wurtzite aluminum nitride (space group #186), Sc–Y complex (Sc_Al–Y_Al), most favourable atomic arrangement for each defect charge / hybrid DFT (HSE06) (remark: its two charges lie on unlike sites or axes; not checked against measurements) / transition level above the valence band top at a hydrostatic volume change of -1.5% (0/-1): 5.397 eV / transition level above the valence band top at a hydrostatic volume change of +1.5% (0/-1): 5.284 eV / transition level above the valence band top at -2% biaxial strain in the (001) plane (0/-1): 5.453 eV / transition level above the valence band top at +2% biaxial strain in the (001) plane (0/-1): 5.173 eV / transition level above the valence band top at -1% strain under uniaxial stress along [100] in the most favourable orientation (0/-1): 5.358 eV / transition level above the valence band top at +1% strain under uniaxial stress along [100] in the most favourable orientation (0/-1): 5.300 eV
wurtzite gallium nitride, Fe–N complex (Fe_Ga–N_i), most favourable atomic arrangement for each defect charge / hybrid DFT (HSE06) (remark: not checked against measurements) / transition level above the valence band top at a hydrostatic volume change of -1.5% (+1/0): 1.564 eV / transition level above the valence band top at a hydrostatic volume change of +1.5% (+1/0): 1.613 eV / transition level above the valence band top at -2% biaxial strain in the (001) plane (+1/0): 1.155 eV / transition level above the valence band top at +2% biaxial strain in the (001) plane (+1/0): 1.863 eV / transition level above the valence band top at -1% strain under uniaxial stress along [100] in the most favourable orientation (+1/0): 1.505 eV / transition level above the valence band top at +1% strain under uniaxial stress along [100] in the most favourable orientation (+1/0): 1.637 eV
rutile germanium dioxide (space group #136), Al–Al complex (Al_Ge–Al_Ge), most favourable atomic arrangement for each defect charge / hybrid DFT (HSE06) (remark: the supercell may bias an open shell's anisotropy; not checked against measurements) / transition level above the valence band top at a hydrostatic volume change of -1.5% (0/-1): 0.222 eV / transition level above the valence band top at a hydrostatic volume change of +1.5% (0/-1): 0.264 eV / transition level above the valence band top at -2% biaxial strain in the (001) plane (0/-1): 0.218 eV / transition level above the valence band top at +2% biaxial strain in the (001) plane (0/-1): 0.278 eV / transition level above the valence band top at -1% strain under uniaxial stress along [100] (0/-1): 0.245 eV / transition level above the valence band top at +1% strain under uniaxial stress along [100] (0/-1): 0.253 eV
4H-silicon carbide, Mg–Ti complex (Mg_Si–Ti_Si), most favourable atomic arrangement for each defect charge / hybrid DFT (HSE06) (remark: the spin is unsure; not checked against measurements) / transition level above the valence band top at a hydrostatic volume change of -1.5% (0/-1): 0.656 eV / transition level above the valence band top at a hydrostatic volume change of +1.5% (0/-1): 0.650 eV / transition level above the valence band top at -2% biaxial strain in the (001) plane (0/-1): 0.596 eV / transition level above the valence band top at +2% biaxial strain in the (001) plane (0/-1): 0.622 eV / transition level above the valence band top at -1% strain under uniaxial stress along [100] in the most favourable orientation (0/-1): 0.569 eV / transition level above the valence band top at +1% strain under uniaxial stress along [100] in the most favourable orientation (0/-1): 0.618 eV